Simulation summary

Calculations on orthorhombic CmSb$_3$O$_9$ (Cmcm, orthorhombic) with r²SCAN yield a Cm-site μ$_{spin}$ magnitude (incl. SO coupling) of 6.32 μ_B.
With r²SCAN, we obtain for HfCo5 (P6/mmm) a calculated band gap of 0.00 eV.
Calculations on orthorhombic Mg$_2$VO$_3$ (Immm, orthorhombic) with r2SCAN+U yield a stiffness coefficient c$_{11}$ of 326 GPa, a stiffness coefficient c$_{12}$ of 80.3 GPa, a stiffness coefficient c$_{13}$ of 96.1 GPa, a stiffness coefficient c$_{22}$ of 350 GPa, a stiffness coefficient c$_{23}$ of 85.4 GPa and a stiffness coefficient c$_{33}$ of 358 GPa.
Calculations on rhombohedral Na$_4$Fe$_2$(PO$_4$)$_3$ (R$\bar{3}$c, rhombohedral) with r2SCAN+U shifted to the HSE06 gap yield a RI at 589 nm (polarization ⊥ c) of 1.74 and a n (E ∥ c, λ = 589 nm) of 1.48.